Simulation summary

Compound; Space group; Method; Mean interatomic distance between lithium and its 12 nearest neighbouring atoms [Å]
LiNa2; Cmcm; PBEsol; 3.497